Computed values

We ran r2SCAN+rVV10 on tetragonal Ba$_{3}$SnTe$_{4}$ [P4/mmm] and found that its hole mass (in the ab plane) is 0.16 m_e and its hole mass (along c) is 46 m_e.

When Y2ZrS5 [Pnma] is calculated with r2SCAN, the hole mass (along c) is 0.55 m_e, the hole mass (along b) is 0.82 m_e and the hole mass (along a) is 0.96 m_e.

We ran r2SCAN on CsAlH2 [Cmcm] and found that its hole mass (along c) is 0.12 m_e, its hole mass (along a) is 3.3 m_e and its hole mass (along b) is 6.9 m_e.

When monoclinic CaMn(PO$_{4}$)$_{2}$ [C2/m] is calculated with r2SCAN+U, the hole mass (along b) is 1.5 m_e, the hole mass (at 36° from c) is 2.1 m_e and the hole mass (at 36° from the normal to the bc plane) is 19 m_e.

We ran r2SCAN on orthorhombic K$_{3}$NpO$_{4}$(OH)$_{2}$ [Pccn] and found that its hole mass (along b) is 4.3 m_e, its hole mass (along c) is 5.3 m_e and its hole mass (along a) is 6.1 m_e.

Experimentally, ZnS (wurtzite, P63mc) has a hole mass of 1.4 m_e (along c, A valence band). Experimentally, ZnS (α, P63mc) has a hole mass of 0.5 m_e (in the basal plane). When ZnS [P3m1] is calculated with r2SCAN, the hole mass (in the ab plane) is 1.1 m_e and the hole mass (along c) is 1.9 m_e.

We ran r2SCAN+rVV10 on La2IBr5 [Pm] and found that its hole mass (at 2° from [101]) is 1.0 m_e, its hole mass (along b) is 1.4 m_e and its hole mass (along [10−1]) is 7.8 m_e.

We ran r2SCAN+rVV10 on triclinic C$_{12}$H$_{14}$Br$_{2}$N$_{2}$PdS [P$\bar{1}$] and found that its hole mass (at 11° from the normal to the bc plane) is 19 m_e and its hole mass (at 2° from c) is 34 m_e.

When MnO(SO4) [C2/c] is calculated with r2SCAN+U, the hole mass (along c) is 0.72 m_e, the hole mass (along b) is 31 m_e and the hole mass (normal to the bc plane) is 43 m_e.

When orthorhombic CsBaVF$_{6}$ [Imma] is calculated with r2SCAN+U, the hole mass (along c) is 29 m_e, the hole mass (along a) is 45 m_e and the hole mass (along b) is 49 m_e.

We ran r2SCAN+rVV10 on KYPo2 [R-3m, #166] and found that its hole mass (in the ab plane) is 0.32 m_e and its hole mass (along c) is 1.9 m_e.

When CsPuBr6 (cesium plutonium bromide) [R-3m, #166] is calculated with r2SCAN+rVV10, the hole mass (in the ab plane) is 1.2 m_e and the hole mass (along c) is 1.8 m_e.

We ran r2SCAN on tetragonal LaCdSbO [P4/nmm] and found that its hole mass (in the ab plane) is 0.26 m_e and its hole mass (along c) is 1.5 m_e.

We ran r2SCAN+rVV10 on RbKAgCl3 [P21/m] and found that its hole mass (along b) is 1.3 m_e.

We ran r2SCAN+rVV10 on Cs2SeS2 [Cmc21] and found that its hole mass (along c) is 3.0 m_e, its hole mass (along b) is 6.1 m_e and its hole mass (along a) is 7.9 m_e.

When CoGa2Br6Cl2 [C2/m] is calculated with r2SCAN+U+rVV10, the hole mass (at 2° from [10−1]) is 2.0 m_e, the hole mass (along b) is 3.6 m_e and the hole mass (at 24° from the normal to the ab plane) is 7.3 m_e.

We ran r2SCAN on monoclinic Na$_{2}$AcPuO$_{6}$ [P2$_{1}$/c] and found that its hole mass (at 6° from the normal to the bc plane) is 5.1 m_e, its hole mass (at 6° from c) is 7.1 m_e and its hole mass (along b) is 8.2 m_e.

We ran r2SCAN on tetragonal Zr$_{2}$Ni$_{2}$GaBi [I$\bar{4}$2d] and found that its hole mass (in the ab plane) is 1.1 m_e and its hole mass (along c) is 1.1 m_e.

When monoclinic BiCrO$_{4}$Cl [C2/m] is calculated with r2SCAN, the hole mass (at 3° from [101]) is 1.3 m_e, the hole mass (at 20° from c) is 5.7 m_e and the hole mass (along b) is 6.7 m_e.

When orthorhombic Na$_{3}$Ca$_{2}$SbO$_{6}$ [Fddd] is calculated with r2SCAN, the hole mass (along c) is 2.8 m_e, the hole mass (along a) is 3.5 m_e and the hole mass (along b) is 10 m_e.

We ran r2SCAN+rVV10 on monoclinic NaSr$_{2}$NpTe$_{4}$ [P2/m] and found that its hole mass (along [10−1]) is 0.49 m_e, its hole mass (along [101]) is 1.7 m_e and its hole mass (along b) is 2.6 m_e.

When K2PbPuBr8 [P2/m] is calculated with r2SCAN+rVV10, the hole mass (along [101]) is 1.6 m_e, the hole mass (along b) is 6.1 m_e and the hole mass (at 6° from [10−1]) is 19 m_e.

We ran r2SCAN on monoclinic MgNb$_{2}$Ir$_{3}$Sb$_{3}$ [Cc] and found that its hole mass (at 8° from the normal to the ab plane) is 0.79 m_e, its hole mass (at 8° from a) is 4.8 m_e and its hole mass (along b) is 7.4 m_e.

We ran r2SCAN+U on tetragonal Ba$_{2}$MnF$_{6}$ [I4/mmm] and found that its hole mass (in the ab plane) is 21 m_e.

When monoclinic CuPdP$_{2}$O$_{7}$ [C2] is calculated with r2SCAN, the hole mass (at 20° from c) is 6.5 m_e, the hole mass (along b) is 16 m_e and the hole mass (at 20° from the normal to the bc plane) is 28 m_e.

When orthorhombic CsBa$_{2}$BiO$_{5}$ [Immm] is calculated with r2SCAN, the hole mass (along c) is 2.1 m_e, the hole mass (along b) is 3.7 m_e and the hole mass (along a) is 4.3 m_e.

When orthorhombic NaCuCl$_{2}$ [Pnma] is calculated with r2SCAN, the hole mass (along a) is 2.7 m_e, the hole mass (along c) is 6.5 m_e and the hole mass (along b) is 8.7 m_e.

When monoclinic K$_{2}$Pd(SCN)$_{4}$ [P2$_{1}$/c] is calculated with r2SCAN, the hole mass (along a) is 6.8 m_e.

We ran r2SCAN+rVV10 on orthorhombic MnScInSe$_{3}$ [Cmcm] and found that its hole mass (along b) is 0.65 m_e, its hole mass (along c) is 0.73 m_e and its hole mass (along a) is 0.80 m_e.

When Pb3(BO3)2 [C2/m] is calculated with r2SCAN+rVV10, the hole mass (at 5° from c) is 0.59 m_e, the hole mass (along b) is 1.7 m_e and the hole mass (at 5° from the normal to the bc plane) is 4.3 m_e.

We ran r2SCAN on monoclinic NaZnInF$_{4}$ [P2$_{1}$/m] and found that its hole mass (at 11° from a) is 1.9 m_e, its hole mass (along b) is 4.9 m_e and its hole mass (at 11° from the normal to the ab plane) is 5.6 m_e.

When orthorhombic LaSiAs$_{3}$ [Pna2$_{1}$] is calculated with r2SCAN, the hole mass (along a) is 0.38 m_e, the hole mass (along c) is 0.63 m_e and the hole mass (along b) is 4.6 m_e.